Simulation summary

- Ag in Fm-3m, Ir_Ag: r2SCAN Ω_rel (supercell size: 216 sites) -4.5 Å3, nearest defect atom–Ag distance 2.86 Å, Bader charge on the Ir point-defect atom -0.46 e
- baddeleyite (ZrO2), La_i, lowest-energy structure on the migration pathway: PBEsol (remark: a rival form or path lies close; not checked against measurements) relaxation volume at charge +3, Fermi level at the top of the valence band 28.9 Å3, V_rel (q = +3, EF = CBM) 31.7 Å3